First-principles data

[AM05] C38H40Cl6N6O2S2 in P-1: hole conductivity effective mass (directional harmonic mean) = 1.007 m_e
[PET-OMat-S+D3(BJ) (machine-learned potential)] CsKGe2As2 in P3m1 (remark: without LO-TO splitting): highest phonon wavenumber at q = 0 (without LO–TO splitting) = 252 cm-1
[PBEsol] Co2PtPdSi2 in P-4m2: atomic volume = 13.5 A^3/atom
[HSE06] Sr4PBiS in I4mm, pressure: 3 GPa: computed bandgap energy = 1.25 eV